Simulation summary

We ran r2SCAN on InAl3O6 [P42/mcm] and found that its theoretical density is 4.77 g/cc, its ΔE vs. competing phases is 176 meV per atom and its cohesive energy is 5.79 eV per atom. We ran r2SCAN on MnGa2Si3 [Cmmm] and found that its theoretical density is 4.37 g/cc, its ΔE vs. competing phases is 69 meV per atom, its cohesive energy is 3.87 eV per atom and its electronic density of states at the Fermi level N(EF) is 0.23 per eV per atom. When VCrRh2 [I4/mmm] is calculated with r2SCAN, the theoretical density is 9.49 g/cc, the ΔE vs. competing phases is 61 meV per atom, the cohesive energy is 5.02 eV per atom and the electronic density of states at the Fermi level N(EF) is 0.98 per eV per atom. When Co2FeGa [Cmcm] is calculated with revTPSS, the theoretical density is 9.03 g/cc and the electronic density of states at the Fermi level N(EF) is 0.21 per eV per atom. When Ba2Al2O3(O2)2 [C2] (spin polarisation off) is calculated with r2SCAN, the theoretical density is 4.21 g/cc and the cohesive energy is 5.42 eV per atom. When SrCuC [P-1] is calculated with r2SCAN, the theoretical density is 5.13 g/cc, the ΔE vs. competing phases is 47 meV per atom, the cohesive energy is 4.51 eV per atom and the electronic density of states at the Fermi level N(EF) is 0.22 per eV per atom. When ZnNiBO4 [Pnma] is calculated with r2SCAN+U, the theoretical density is 5.27 g/cc and the ΔE vs. competing phases is 20 meV per atom. We ran r2SCAN+rVV10 on Nb4P3N [R3m] and found that its theoretical density is 6.84 g/cc, its ΔE vs. competing phases is 93 meV per atom, its cohesive energy is 6.42 eV per atom and its electronic density of states at the Fermi level N(EF) is 0.24 per eV per atom. When Mn2Au3Si [Cmcm] is calculated with r2SCAN, the theoretical density is 12.32 g/cc, the ΔE vs. competing phases is 116 meV per atom, the cohesive energy is 3.73 eV per atom and the electronic density of states at the Fermi level N(EF) is 0.30 per eV per atom. We ran r2SCAN on HfAl3Si [P42/nmc] and found that its theoretical density is 5.69 g/cc, its ΔE vs. competing phases is 24 meV per atom, its cohesive energy is 4.69 eV per atom and its electronic density of states at the Fermi level N(EF) is 0.27 per eV per atom. When ThB [Pnma] (spin polarisation off) is calculated with r2SCAN, the theoretical density is 10.24 g/cc, the cohesive energy is 6.35 eV per atom and the electronic density of states at the Fermi level N(EF) is 0.772 per eV per atom. We ran r2SCAN on AuTaO4 [P21/c] and found that its theoretical density is 9.95 g/cc, its ΔE vs. competing phases is 136 meV per atom and its cohesive energy is 5.52 eV per atom. We ran r2SCAN on Ga2MoO6 [Pbcn] and found that its theoretical density is 5.52 g/cc, its ΔE vs. competing phases is 60 meV per atom and its cohesive energy is 5.17 eV per atom. When Ba6Hf3TaMoTcO18 [P4mm] is calculated with r2SCAN, the theoretical density is 7.96 g/cc, the ΔE vs. competing phases is 17 meV per atom and the cohesive energy is 6.64 eV per atom. We ran r2SCAN on BaLaTiNbO6 [P-43m] and found that its theoretical density is 6.53 g/cc, its ΔE vs. competing phases is 77 meV per atom, its cohesive energy is 6.68 eV per atom and its electronic density of states at the Fermi level N(EF) is 0.34 per eV per atom. When Mn2Pd2GaGe [P-3m1] is calculated with r2SCAN, the theoretical density is 8.50 g/cc, the cohesive energy is 4.00 eV per atom and the electronic density of states at the Fermi level N(EF) is 0.258 per eV per atom. We ran r2SCAN on Sm2MoMn3Ge4 [C222] and found that its theoretical density is 7.58 g/cc, its ΔE vs. competing phases is 25 meV per atom and its electronic density of states at the Fermi level N(EF) is 0.51 per eV per atom. We ran r2SCAN on PtTi2O6 [P21/c] and found that its theoretical density is 6.73 g/cc, its ΔE vs. competing phases is 14 meV per atom and its cohesive energy is 5.98 eV per atom. We ran r2SCAN on Ni4Pd5Cu [P4/m] and found that its theoretical density is 10.62 g/cc, its ΔE vs. competing phases is 51 meV per atom, its cohesive energy is 4.29 eV per atom and its electronic density of states at the Fermi level N(EF) is 1.08 per eV per atom. When HfCuAg2 [P4/nmm] is calculated with r2SCAN, the theoretical density is 11.16 g/cc, the ΔE vs. competing phases is 36 meV per atom, the cohesive energy is 4.06 eV per atom and the electronic density of states at the Fermi level N(EF) is 0.40 per eV per atom. When GaSnSe2 [P3m1] is calculated with rev-vdW-DF2, the theoretical density is 5.07 g/cc and the ΔE vs. competing phases is 72 meV per atom. We ran r2SCAN on CuZnO2 [C2/m] and found that its theoretical density is 6.69 g/cc, its ΔE vs. competing phases is 96 meV per atom and its cohesive energy is 3.87 eV per atom. We ran PBEsol on Ti6Mn9Ga2Si [P6322] and found that its theoretical density is 6.94 g/cc, its ΔE vs. competing phases is 1 meV per atom and its electronic density of states at the Fermi level N(EF) is 0.77 per eV per atom. We ran r2SCAN on YFe2OsB2 [P6422] and found that its theoretical density is 9.29 g/cc, its cohesive energy is 6.00 eV per atom and its electronic density of states at the Fermi level N(EF) is 0.324 per eV per atom. We ran r2SCAN on TcO3 [Pm-3m] and found that its theoretical density is 4.66 g/cc, its ΔE vs. competing phases is 12 meV per atom, its cohesive energy is 5.13 eV per atom and its electronic density of states at the Fermi level N(EF) is 0.24 per eV per atom. We ran r2SCAN on MgGaTi6N8 [P4mm] (spin polarisation off) and found that its theoretical density is 5.38 g/cc, its cohesive energy is 6.05 eV per atom and its electronic density of states at the Fermi level N(EF) is 0.301 per eV per atom. We ran r2SCAN on K4BN2Cl [P321] and found that its theoretical density is 1.93 g/cc, its ΔE vs. competing phases is 53 meV per atom and its cohesive energy is 3.49 eV per atom. We ran r2SCAN on Nb5N4 [Pm] and found that its theoretical density is 7.91 g/cc, its ΔE vs. competing phases is 40 meV per atom, its cohesive energy is 6.90 eV per atom and its electronic density of states at the Fermi level N(EF) is 0.25 per eV per atom. When Fe5B3 [I4/mcm] is calculated with r2SCAN, the theoretical density is 7.22 g/cc, the ΔE vs. competing phases is 12 meV per atom, the cohesive energy is 5.48 eV per atom and the electronic density of states at the Fermi level N(EF) is 0.46 per eV per atom. When V2Cr4Ga3N3 [Cmcm] is calculated with r2SCAN, the theoretical density is 6.60 g/cc, the ΔE vs. competing phases is 49 meV per atom, the cohesive energy is 4.46 eV per atom and the electronic density of states at the Fermi level N(EF) is 0.29 per eV per atom. We ran r2SCAN on SrMo2O7 [P1] and found that its theoretical density is 4.52 g/cc, its ΔE vs. competing phases is 31 meV per atom, its cohesive energy is 5.75 eV per atom and its electronic density of states at the Fermi level N(EF) is 0.06 per eV per atom. We ran r2SCAN on Ta4Mo8Ga3AlB16 [Pmmm] and found that its theoretical density is 9.55 g/cc, its ΔE vs. competing phases is 45 meV per atom, its cohesive energy is 6.39 eV per atom and its electronic density of states at the Fermi level N(EF) is 0.26 per eV per atom.